First-principles data

Compound & System & Method & Remark & Nuclear quadrupole coupling constant C_Q of ¹⁷O [MHz] \\
\hline
non-crystalline InGaZnO$_{4}$ & O atom (bonded to 3 Ga; 2.53 Å from the defect) at interstitial H (charge +1; as a hydroxyl; nearest metals Ga at 2.6 Å, In at 2.6 Å, Zn at 2.6 Å, Zn at 2.9 Å and Ga at 3.2 Å) & LAK on r2SCAN geometries & such values missed their lab check; a learned potential made the glass; includes a lasting rearrangement of the glass & 5.78 \\